First-principles data

Formula; Space group; System; Method; Remark; Lowest resonant phonon-scattering frequency, sharp or broad, from the scattering phase shifts [THz]
3C-SiC; F-43m; Mn on the Si site, defect charge +1, spin magnetic moment 2 μB; PBEsol (partly with r2SCAN force constants) + T-matrix; "not checked against measurements; the defect's scattering is probably a little low; a charged defect's resonance can depend on the cell's size; leaves out scattering by the defect's spin or reorientation; from a small supercell, whose images affect the defect strongly"; 6.9